DFT results

We ran r²SCAN on Hg substituting for Al in GaAlP2 [P3m1] (1 in 9) (remark: doubtful: it includes the strain energy of another functional's geometry) and found that its ΔE$_{sub}$ is 2.82 eV.

When Ta replacing Hf in HfNbS$_{4}$ (hafnium niobium sulfide) [P$\bar{3}$m1, No. 164] (1 in 4) is calculated with LDA (remark: doubtful: it includes the strain energy of another functional's geometry), the ΔE$_{sub}$ is 1.44 eV.

When Sn replacing Al in L21 VMn$_{2}$Al (1 in 8) is calculated with PBEsol (remark: doubtful), the ΔE$_{sub}$ is 1.06 eV.

When Se replacing Cl (site 2 of 3) in Na$_{4}$AgCl$_{5}$ (sodium silver chloride) [Immm, No. 71] (1 in 15) is calculated with PBE, the ΔE$_{sub}$ is 2.34 eV.

We ran PET-OMAD-S (machine-learned potential) on Ta replacing Hf (site 2 of 2) in Hf$_{2}$ZrSe$_{3}$Te$_{3}$ [P3m1, No. 156] (1 in 8) (remark: doubtful: it includes the strain energy of another functional's geometry) and found that its ΔE$_{sub}$ is 1.75 eV.

We ran PBE on In replacing W in a sheet of tungsten disulfide (1 in 12) and found that its ΔE$_{sub}$ is 4.98 eV.

We ran LDA on P substituting for N in rock-salt TiN [Fm-3m] (1 in 16) (remark: doubtful: it includes the strain energy of another functional's geometry) and found that its ΔE$_{sub}$ is 4.90 eV.

When In on a lattice site in hcp aluminum (1 in 48) is calculated with PBEsol, the ΔE$_{sub}$ is 0.69 eV.

When P replacing S (site 1 of 2) in Ge$_{6}$S$_{2}$SeTe$_{3}$ [P1, No. 1] (1 in 4) is calculated with PBE (remark: doubtful: it includes the strain energy of another functional's geometry), the ΔE$_{sub}$ is 0.81 eV.

We ran LDA on Fe replacing Mo (site 2 of 3) in ordered W$_{0.25}$Mo$_{0.75}$Se$_{2}$ [Pmm2, No. 25] (1 in 6) (remark: doubtful: it includes the strain energy of another functional's geometry) and found that its ΔE$_{sub}$ is 2.40 eV.

We ran optB86b-vdW on Sb replacing Pb in Ba$_{2}$HfPbO$_{6}$ (barium hafnium lead oxide) [P4/mmm, No. 123] (1 in 4) (remark: doubtful: it includes the strain energy of another functional's geometry) and found that its ΔE$_{sub}$ is -2.08 eV.

When Nb replacing W in IrWO$_{5}$ (iridium tungsten oxide) [Amm2, No. 38] (1 in 4) is calculated with PET-OMAD-S (machine-learned potential), the ΔE$_{sub}$ is -1.85 eV.

We ran optB86b-vdW on Pb replacing Pt in L12 Fe$_{3}$Pt (1 in 8) (remark: doubtful: it includes the strain energy of another functional's geometry) and found that its ΔE$_{sub}$ is 1.79 eV.

When Ge replacing As in sodium thioarsenate [I$\bar{4}$3m, No. 217] (1 in 4) is calculated with PBE, the ΔE$_{sub}$ is -0.02 eV.

When Ru replacing Ir in TaIrSi (tantalum iridium silicide) [Pnma, No. 62] (1 in 8) is calculated with PBEsol, the ΔE$_{sub}$ is 0.35 eV.

We ran PET-MAD-S 1.6 (machine-learned potential) on Au replacing Ge (site 1 of 2) in SnGe$_{2}$SeTe$_{2}$ [Cm, No. 8] (1 in 8) and found that its ΔE$_{sub}$ is 0.12 eV.